DFT results

r2SCAN+rVV10, for its lowest face predicts that barium platinum silicide (BaPtSi) (P213, No. 198) has a surface energy of 1.08 J/m2 and a workfunction ϕ of 2.20 eV.